{"formula": "TiW7S16", "sg": "R3m", "xc": "HSE06+D3", "E_f [eV per atom]": -0.9}